r2SCAN predicts that K3CdB5O10 in P21/c, no. 14 has an effective electron mass in the c direction of 0.54 m_0, an electron effective mass perpendicular to the bc plane of 0.63 m_0 and an electron effective mass along [010] of 0.65 m_0. r2SCAN gives Ce3CdAlS7 in P63, no. 173 an effective electron mass in the c direction of 16 m_0.